According to r2SCAN+rVV10, the tetragonal polymorph of Hf₀.₅Zr₀.₅O₂ (P42/nmc) with 6.25% of its cation sites taken by La and 6.25% by Ta (coherent with the (001) plane of the polar phase at +2% biaxial strain, in its own most stable orientation, one SQS supercell (Hf₁₄Zr₁₄La₂Ta₂O₆₄)) (remark: the tetragonal cell is distorted, and is tetragonal only on average) has an average Born effective charge of La of 4.29 e, an average Born effective charge of Hf of 5.14 e, an average Born effective charge of Zr of 5.19 e, an average Born effective charge of Ta of 6.07 e and an average Born effective charge of O of -2.58 e.